[PBE] PtPdGeSi in Pmn21, (100) surface, 3.6 Å film: average distance from each atom to its closest neighbor = 2.441 Å, geometric slab thickness excluding atomic radii = 2.933 Å, shortest interatomic distance = 2.397 Å
[r2SCAN] MgCd2C3N6(010) slab in C2/m, film 5.2 angstroms in thickness: average distance from each atom to its closest neighbor = 1.460 Å, geometric slab thickness excluding atomic radii = 3.298 Å, shortest interatomic distance = 1.223 Å
[PBEsol] Hf2ZrTi2N5(110) slab in I4/mmm, film 6.6 angstroms in thickness: average distance from each atom to its closest neighbor = 2.125 Å, geometric slab thickness excluding atomic radii = 4.605 Å, shortest interatomic distance = 1.988 Å
[PBE] alpha-elemental iron(110) slab, film 4.0 angstroms in thickness: average distance from each atom to its closest neighbor = 2.421 Å, geometric slab thickness excluding atomic radii = 1.964 Å, shortest interatomic distance = 2.421 Å